DFT results

formula & space group & system & method & remark & result & experimental value \\
\hline
Pb$_5$CdSe$_3$Te$_3$ & P3m1 & - & DFT-PBEsol & - & V/N 29 A^3/atom & - \\
ordered In$_{0.4}$Al$_{0.6}$As$_{0.2}$P$_{0.8}$ & R3m & (0001) plane strained biaxially by +0.8% & DFT-r2SCAN & - & electron effective mass m* 0.36 m_e & - \\
Si$_2$H$_2$Cl$_4$ & P2$_1$/c & 6 GPa & rVV10 & - & computed electronic band gap 4.0 eV & - \\
ordered CuGaSe$_{0.25}$S$_{0.25}$Te$_{1.5}$ & Pm & - & BEEF-vdW & doubtful: it includes the strain energy of another functional's geometry & formation energy -0.1 eV per atom & - \\
cesium scandium sulfide CsScS$_2$ & P6$_3$/mmc & - & DFT-r2SCAN & - & formation energy -2.0 eV per atom & - \\
TlAsP$_2$S$_6$ & P2$_1$ & - & DFT-HSE06 & - & computed lowest direct band-gap energy E$_{dir}$ 2.592 eV & - \\
Ta-Ti-Bi compound Ta$_2$TiBi & Cmcm & - & DFT-PBEsol & - & V/N 19 A^3/atom & - \\
Na$_2$ZnBr$_2$I$_2$ & P1 & - & DFT-PBEsol & - & computed electronic band gap 3.3 eV & - \\
alpha-PbO & P4/nmm & - & TASK & - & hole effective mass (harmonic mean over directions) 2.839 m_e & - \\
GeHfO$_3$ & R3m & - & DFT-PBEsol & - & Debye characteristic temperature from elastic data 362.4 K & - \\
GaSb & Pa-3 & -0.8% biaxial strain in the (111) plane & DFT-r2SCAN & - & a-axis lattice constant 7.484 angstrom; calculated density 6.069 g/cm³; mean nearest-neighbour distance 2.626 angstrom; minimum first-shell distance around Ga 2.625 angstrom; largest Ga–ligand distance in the first coordination shell 2.703 angstrom; out-of-plane strain normal to (111) 0.428 % & unstrained GaSb (F-43m): density 5.619 g/cm³ (single crystal, 293 K) \\
Ge$_7$Se$_6$Te & C2/m & - & PET-OMat-S (machine-learned potential) & - & V/N 23 A^3/atom & - \\